one Nb atom replacing one Si atom 2.7 Å under the Si-terminated (011) face of IrSi, b < a < c setting by rev-vdW-DF2 (remark: a whole plane shifted sideways, so it may depend on the slab's size) → height of Nb above the clean surface's top atoms -2.36 Å, displacement of Nb from the lattice site 0.31 Å, distance from Nb to the nearest Ir 2.45 Å, distance from Nb to the nearest Si 2.93 Å, Bader charge of Nb 1.51 e, largest displacement of a host atom 0.52 Å